At the r2SCAN+rVV10 level, the reaction MoCl5 → MoCl4* + Cl* (opening one of the surface's Si-O bonds) on amorphous SiO$_2$ slab bearing 4.1 surface Si-CH$_3$ groups per nm² (in-plane cell area 1.45 nm²) (remark: one patch of a glass that a learned potential made; the slab may have a lower form) shows a Mo-O distance at the transition state (a bond that the reaction forms) of 1.81 Å, a Cl-Si distance at the transition state (a bond that the reaction forms) of 2.07 Å, a Mo-Cl distance at the transition state (a bond that the reaction breaks) of 3.21 Å, a O-Si distance at the transition state (a bond that the reaction breaks) of 2.70 Å and a lower bound on the transition state's imaginary frequency of 34 cm-1.

At the r2SCAN+rVV10 level, the etch step *MoO2 + *O → MoO3(g) (the Mo is an adatom, and takes O from the terrace) on Mo(110) with 8.0 O/nm² on the terrace (1.12 nm² slab cell) (remark: the saddle may be that of another motion) shows a Mo-O distance at the transition state (a bond that the reaction forms) of 2.88 Å, a Mo-O distance at the transition state (a bond that the reaction breaks, shortest of 3) of 2.02 Å, a Mo-O distance at the transition state (a bond that the reaction breaks, longest of 3) of 3.61 Å and a lower bound on the transition state's imaginary frequency of 71 cm-1.

At the r2SCAN+rVV10 level, the reaction MoOCl4 → MoOCl3* + Cl* on OH-covered Cu$_2$O(100) (5.6 bridging OH per nm²), a model for native Cu oxide (in-plane cell area 1.43 nm²) shows a Mo-O distance at the transition state (a bond that the reaction forms) of 2.13 Å, a Cl-Cu distance at the transition state (a bond that the reaction forms) of 2.51 Å, a Mo-Cl distance at the transition state (a bond that the reaction breaks) of 3.43 Å and a lower bound on the transition state's imaginary frequency of 52 cm-1.

According to r2SCAN+rVV10, the reaction MoOF4 → MoF4* + O* (with further changes of bonds) on clean C54-TiSi$_2$(001) surface (in-plane cell area 1.57 nm²) (remark: other bonds change too; the slab has a lower form) has a Mo-O distance at the transition state (a bond that the reaction breaks) of 2.69 Å and a lower bound on the transition state's imaginary frequency of 95 cm-1.

At the r2SCAN+rVV10 level, the reaction MoCl5 → MoCl4* + Cl* (dissociative adsorption) on clean (-111) facet of monoclinic HfO$_2$ (in-plane supercell area 1.31 nm²) shows a Mo-O distance at the transition state (a bond that the reaction forms) of 1.76 Å, a Cl-Hf distance at the transition state (a bond that the reaction forms) of 2.45 Å, a Mo-Cl distance at the transition state (a bond that the reaction breaks) of 3.31 Å and a lower bound on the transition state's imaginary frequency of 70 cm-1.

According to r2SCAN+rVV10, the reaction Mo(MeCp)(CO)2(NO) → Mo(MeCp)(CO)(NO)* + CO (Mo(MeCp)(CO)2(NO) = dicarbonyl(methylcyclopentadienyl)(nitrosyl)molybdenum) on β-Si$_3$N$_4$(0001) surface terminated with 6.0 OH nm⁻² and 6.0 NH nm⁻² (in-plane cell area 1.50 nm²) (remark: the slab has a lower form) has a Mo-O distance at the transition state (a bond that the reaction forms) of 2.37 Å, a Mo-C distance at the transition state (a bond that the reaction breaks) of 2.68 Å and a lower bound on the transition state's imaginary frequency of 54 cm-1.

At the r2SCAN+rVV10 level, the reaction MoCl5 → MoCl4* + Cl* on amorphous WO$_3$ with an OH density of 4.1 nm⁻², as a model of native W oxide (in-plane cell area 1.46 nm²) (remark: one patch of a glass that a learned potential made; the saddle may be that of another motion) shows a Mo-O distance at the transition state (a bond that the reaction forms) of 1.79 Å, a Cl-W distance at the transition state (a bond that the reaction forms) of 2.34 Å, a Mo-Cl distance at the transition state (a bond that the reaction breaks) of 3.56 Å and a lower bound on the transition state's imaginary frequency of 19 cm-1.

At the r2SCAN+rVV10 level, the reaction MoO2(acac)2 → MoO(acac)2* + O* (MoO2(acac)2 = bis(acetylacetonato)dioxomolybdenum) on bare W(110) (1.48 nm² cell) (remark: other bonds change too; the saddle may be that of another motion) shows a Mo-O distance at the transition state (a bond that the reaction breaks) of 2.85 Å and a lower bound on the transition state's imaginary frequency of 25 cm-1.